PBEsol predicts that manganese atom replacing aluminum at the Σ3 [1-10](112) symmetric tilt grain boundary in IrAl of CsCl type (one solute atom per 0.88 nm²) (remark: not checked against measurements) has a minimum segregation energy over all sites, relative to a substitutional site in bulk IrAl (negative if bound) of -0.07 eV.